Q: What does r2SCAN+rVV10 give for Sr4Al6O13 in I-43m, No. 217?
A: The shear modulus G is 28 GPa and the Young's modulus is 76 GPa.

Task: estimate the r2SCAN+rVV10 result for ScIn2S4 in R-3m.
Answer: shear modulus G 10 GPa and Young's modulus 27 GPa

Task: estimate the r2SCAN meta-GGA result for MoSn2 in I4/mmm.
Answer: shear modulus G 99 GPa and Young's modulus 238 GPa

Task: estimate the r2SCAN+U result for α-Cu3V2O8.
Answer: shear modulus G 34 GPa and Young's modulus 90 GPa

Task: estimate the r2SCAN meta-GGA result for Sc5Ga2Sb2 in Cmce, No. 64.
Answer: shear modulus G 43 GPa and Young's modulus 110 GPa

Task: estimate the r2SCAN meta-GGA result for Nb5Si3 in I4/mcm, No. 140.
Answer: shear modulus G 135 GPa and Young's modulus 332 GPa
When it is measured, the Young's modulus is 330 GPa.

Task: estimate the r2SCAN meta-GGA result for BaCaAg in P21/c, No. 14.
Answer: shear modulus G 7 GPa and Young's modulus 19 GPa

Q: What does r2SCAN meta-GGA give for Sr2CuGa in Amm2, No. 38?
A: The shear modulus G is 12 GPa and the Young's modulus is 33 GPa.

Q: What does r2SCAN+U give for PaVO5 in C2/c, No. 15?
A: The shear modulus G is 24 GPa and the Young's modulus is 58 GPa.

Task: estimate the r2SCAN meta-GGA result for Sc2TaC2 in C2/c, No. 15.
Answer: shear modulus G 114 GPa and Young's modulus 272 GPa

Q: What does r2SCAN meta-GGA give for SrMgCoN2 in C2/m, No. 12?
A: The shear modulus G is 34 GPa and the Young's modulus is 88 GPa.

Task: estimate the r2SCAN meta-GGA result for Y6Ga2Al in Pnma, No. 62.
Answer: shear modulus G 27 GPa and Young's modulus 71 GPa

Task: estimate the r2SCAN+rVV10 result for BaSc2O2 in I4/mmm.
Answer: shear modulus G 24 GPa and Young's modulus 60 GPa

Task: estimate the DFT-LDA result for TiWCu in P4/nmm, No. 129.
Answer: shear modulus G 95 GPa and Young's modulus 248 GPa

Q: What does r2SCAN meta-GGA give for ThAsSe in P4/nmm?
A: The shear modulus G is 44 GPa and the Young's modulus is 114 GPa.

Task: estimate the r2SCAN meta-GGA result for KGdS2 in R-3m, No. 166.
Answer: shear modulus G 29 GPa and Young's modulus 73 GPa

Task: estimate the r2SCAN meta-GGA result for Rh6Sn4B in P63/mmc, No. 194.
Answer: shear modulus G 77 GPa and Young's modulus 200 GPa

Q: What does r2SCAN meta-GGA give for Ba2Bi3 in Immm, No. 71?
A: The shear modulus G is 17 GPa and the Young's modulus is 44 GPa.

Q: What does r2SCAN+rVV10 give for AlTe in P63/mmc, No. 194?
A: The shear modulus G is 16 GPa and the Young's modulus is 39 GPa.

Q: What does r2SCAN meta-GGA give for HfTiSb in I4/mmm?
A: The shear modulus G is 44 GPa and the Young's modulus is 119 GPa.

Q: What does r2SCAN meta-GGA give for TiTe in Pnma, No. 62?
A: The shear modulus G is 46 GPa and the Young's modulus is 106 GPa.

Task: estimate the r2SCAN+U+rVV10 result for MoCl3 in P63/mcm, No. 193.
Answer: shear modulus G 6 GPa and Young's modulus 15 GPa

Q: What does r2SCAN meta-GGA give for HfMn6Ge6 in P6/mmm, No. 191?
A: The shear modulus G is 103 GPa and the Young's modulus is 251 GPa.

Q: What does r2SCAN+rVV10 give for Mg2TeSe in R3m?
A: The shear modulus G is 15 GPa and the Young's modulus is 40 GPa.